First-principles data

| Crystal | Case | Theory | Remark | Result |
|---|---|---|---|---|
| ZnO(101̄0)–LaPb₃ interface | - | r2SCAN with HSE06 band edges | this method failed its lab check | Schottky barrier Φn -0.11 eV; Schottky barrier Φp 2.61 eV |
| P4/mmm CoPt(100) on Ia-3 Dy2O3(110) | - | r2SCAN+rVV10 | - | d_min (film–substrate) 1.88 angstrom; interfacial dipole energy 2.32 eV |
| BP(001)–Nb₃Rh interface | - | r²SCAN | - | energy per unit interface area 1.15 J m-2 |
| orthorhombic Ag₂SO₄(111) with a hexagonal WS₂(0001) overlayer | - | r2SCAN+rVV10 | - | work of separation (WoS) 0.49 J m-2; d_min (film–substrate) 2.57 angstrom; interfacial dipole energy -0.57 eV |
| C in place of Si at the interface of CoSi2(001) on Si(001), with half a plane of Co | 1.69×10¹⁴ per cm² | HSE | another sort of site lies lower; the contact is strongly strained; a lone dopant may differ; an idealized interface; the same calculation in r2SCAN failed its lab check | energy change on moving the impurity from bulk silicon to the interface -0.16 eV; interfacial segregation energy relative to bulk CoSi₂ -2.46 eV; solute partitioning energy from silicon into CoSi₂ 2.30 eV |
| trigonal Si₃N₄(101̄0) with a C49 ZrSi₂(001) overlayer | - | r2SCAN+rVV10 | - | d_min (film–substrate) 1.71 angstrom; interfacial dipole energy -1.96 eV |
| Pd(001)/MgTiO₃(101̄4) | - | r2SCAN+rVV10 | - | interface spacing 1.62 angstrom |
| zinc-blende ZnTe(110) with a cubic Y₂O₃(110) overlayer | - | r2SCAN+rVV10 | - | work of separation (WoS) 0.51 J m-2; d_min (film–substrate) 1.91 angstrom; interfacial dipole energy -1.09 eV |